First-principles data

Task: estimate the r²SCAN result for C on Ga's site with added H near the interface of Si3N4 on the polar faces of GaN (5.7 Å deep in GaN, interface 1, Ga-face (0001) GaN/Si3N4) (remark: one site in one model; the passivant doesn't stay bonded at the defect; this method missed its lab check).
Answer: N-H bond length (charge state +2) 1.009 Å, harmonic N-H stretch wavenumber (charge state +2) 3574 cm-1, anharmonic N-H stretch wavenumber (charge state +2) 3417 cm-1, harmonic N-D stretch wavenumber (charge state +2) 2612 cm-1 and anharmonic N-D stretch wavenumber (charge state +2) 2527 cm-1